DFT results

Within r²SCANh, Na2Ti6O13 (C2/m) is found to have a calculated least direct gap of 4.38 eV. Experiment gives it a band gap of 3.5 eV (powder).